Simulation summary

low quartz (silicon dioxide), point defect Fe_Si, charge -2, spin 2, about C2 symmetry, nucleus: Fe with 4 O at 1.95 Å, part of the defect and with the most spin
functional: HSE06
remark: transition-metal guests' couplings missed their lab check; the orbital term is left out, and may be large
⁵⁷Fe Fermi contact coupling: -19.7 MHz
anisotropic ⁵⁷Fe hyperfine coupling constant b (A∥ = a + 2b): 5.99 MHz

Y- and H-doped o-Hf0.5Zr0.5O2 (Pca2₁), Y on 3.12% of cation sites and H on 1.56% of anion sites, zero pressure, one Zr16Hf15YO63H SQS
functional: r2SCAN+rVV10
effective coordination number of Y: 6.9
average length of bonds to Y: 2.250 Å
effective coordination number of Hf: 6.8
average length of bonds to Hf: 2.132 Å
effective coordination number of Zr: 6.7
average length of bonds to Zr: 2.144 Å

decomposition of surface-bound Ru(CH2C(CH)CH2) to adsorbed Ru and adsorbed CH2C(CH)CH2 on ruthenium (10-15)
functional: non-spin-polarized r2SCAN+rVV10//rev-vdW-DF2
remark: the same calculation in rev-vdW-DF2 missed its lab check; these minima needn't be the lowest
forward barrier height from the neighboring reactant-side minimum to the saddle point: 0.597 eV
reverse barrier from the local minimum just after the transition state: 0.062 eV

aqueous ligand exchange [Mn(H2O)6]²⁺ + F⁻ → [MnF(H2O)5]⁺ + H2O
functional: r2SCAN-D4/SMD//B3LYP-D4 with 12 explicit outer waters
remark: the same calculation in ωB97M-V/SMD missed its lab check; the method's mean absolute error on like measurements is 1.9 log units
log10 of the complex formation constant at 25 °C: 2.2